Computed values

Calculations on Hf2V (P-3m1) (+2% biaxial strain in the (0001) plane, other dimensions held) with DFT-r2SCAN yield an electronic density of states near the Fermi level (within about 0.2 eV) of 0.902 states/eV per atom.

Calculations on InPb2ReO6 (Fm-3m) with DFT-PBE yield an electronic density of states near the Fermi level (within about 0.2 eV) of 0.326 states/eV per atom, an electron spin polarization in an energy window around EF of 98.45 % and a max. atomic spin moment ms of 1.559 μB.

With PW91, we obtain for tetragonal Zr4CoAu (I422, no. 97) (under +2.4% shear between [100] and [001]) an electronic density of states near the Fermi level (within about 0.2 eV) of 1.296 states/eV per atom.

With DFT-PBEsol, we obtain for trigonal CoNi2Pd (P3m1, no. 156) an electronic density of states near the Fermi level (within about 0.2 eV) of 1.406 states/eV per atom, a mean Fermi velocity ⟨vF⟩ of 2.425 10⁵ m/s, an electron spin polarization in an energy window around EF of -75.14 %, a max. atomic spin moment ms of 1.818 μB, an isotropically averaged Drude plasma energy of 5.928 eV and a ħω_p,ab of 6.208 eV.

With r2SCAN+rVV10, we obtain for tetragonal SrPbNb2O6 (P4/mmm, no. 123) an electronic density of states near the Fermi level (within about 0.2 eV) of 0.317 states/eV per atom.

With DFT-PBE, we obtain for rhombohedral Fe2O3 (R-3c, no. 167) an electronic density of states near the Fermi level (within about 0.2 eV) of 0.802 states/eV per atom, an electron spin polarization in an energy window around EF of -97.97 % and a max. atomic spin moment ms of 0.945 μB. As measured, Fe2O3 (R-3c) has an ordered moment of 4.9 μB (α, for Fe, 4.2 K).

With DFT-PBEsol, we obtain for hexagonal PtBi (P6_3/mmc, no. 194) (at the lattice parameters of PtSb) an electronic density of states near the Fermi level (within about 0.2 eV) of 0.430 states/eV per atom and a mean Fermi velocity ⟨vF⟩ of 9.054 10⁵ m/s.

Calculations on SbAlPAs (R3m) with DFT-PBE yield an electronic density of states near the Fermi level (within about 0.2 eV) of 0.056 states/eV per atom.

With LAK, we obtain for VTi3Si2Ge2 (Pm) (-1.2% biaxial strain in the (010) plane) an electronic density of states near the Fermi level (within about 0.2 eV) of 0.467 states/eV per atom.

With revPBE+D3(BJ)+SOC, we obtain for B2 LuAu (Pm-3m, no. 221) (ε_biax = -3% in the (111) plane, all other strains zero) an electronic density of states near the Fermi level (within about 0.2 eV) of 0.484 states/eV per atom and a mean Fermi velocity ⟨vF⟩ of 6.821 10⁵ m/s.

With MS2, we obtain for orthorhombic ordered Hf0.6Zr0.4N (Immm, no. 71) an electronic density of states near the Fermi level (within about 0.2 eV) of 0.301 states/eV per atom.

Calculations on trigonal Ge2Ga2Te5 (P-3m1, no. 164) ((0001)-plane biaxial strain: +0.8%) with rSCAN (remark: doubtful) yield an electronic density of states near the Fermi level (within about 0.2 eV) of 0.334 states/eV per atom.

Calculations on cubic Sb (Im-3m, no. 229) with DFT (LDA) yield an electronic density of states near the Fermi level (within about 0.2 eV) of 0.598 states/eV per atom and a mean Fermi velocity ⟨vF⟩ of 14.58 10⁵ m/s.

With PW91, we obtain for η-Cu2In (P6_3/mmc, no. 194) (at the lattice parameters of Ni2In) an electronic density of states near the Fermi level (within about 0.2 eV) of 0.192 states/eV per atom.

With DFT-PBE, we obtain for face-centered cubic Ti (uniaxial strain ∥ [110]: -0.8%) an electronic density of states near the Fermi level (within about 0.2 eV) of 1.725 states/eV per atom, a mean Fermi velocity ⟨vF⟩ of 3.386 10⁵ m/s, an E_strained − E_unstrained of 0.505 meV atom⁻¹ and a stress along the uniaxial loading direction (positive for tension) of -0.852 GPa.

Calculations on orthorhombic ordered W0.8Mo0.2N (Amm2, no. 38) with DFT-PBE yield an electronic density of states near the Fermi level (within about 0.2 eV) of 0.534 states/eV per atom.

Calculations on hexagonal Mn3Fe3Sn2 (P-6m2, no. 187) with LAK yield an electronic density of states near the Fermi level (within about 0.2 eV) of 0.726 states/eV per atom, an electron spin polarization in an energy window around EF of -32.19 % and a max. atomic spin moment ms of 3.153 μB.

With revTPSS, we obtain for Hf4ZrN5 (I4/mmm) an electronic density of states near the Fermi level (within about 0.2 eV) of 0.306 states/eV per atom.

With DFT-PBEsol, we obtain for Ti2CoCu (P4/mmm) an electronic density of states near the Fermi level (within about 0.2 eV) of 1.305 states/eV per atom and a mean Fermi velocity ⟨vF⟩ of 2.424 10⁵ m/s.

With PBE+D3(BJ), we obtain for hexagonal TaMoS4 (P-6m2, no. 187) ((0001)-plane biaxial strain: +2.4%) an electronic density of states near the Fermi level (within about 0.2 eV) of 0.404 states/eV per atom, an E_strained − E_unstrained of 15.76 meV atom⁻¹ and an average in-plane stress (σxx + σyy)/2 (tensile > 0) of 5.880 GPa.

With DFT-PBEsol, we obtain for RuTiSi4 (R-3m) an electronic density of states near the Fermi level (within about 0.2 eV) of 0.379 states/eV per atom.

Calculations on tetragonal AgCuIn2 (P4mm, no. 99) with DFT (LDA) yield an electronic density of states near the Fermi level (within about 0.2 eV) of 0.369 states/eV per atom.

With vdW-DF-C09, we obtain for MnP-type FeP ((010)-plane biaxial strain: +3%) (remark: doubtful) an electronic density of states near the Fermi level (within about 0.2 eV) of 0.202 states/eV per atom.

Calculations on tetragonal Fe4CoPt3 (I4/mmm, no. 139) ((001)-plane biaxial strain: +1.2%) with DFT-PBE yield an electronic density of states near the Fermi level (within about 0.2 eV) of 0.876 states/eV per atom, an electron spin polarization in an energy window around EF of -61.90 %, a max. atomic spin moment ms of 2.870 μB and an average in-plane stress (σxx + σyy)/2 (tensile > 0) of 2.441 GPa.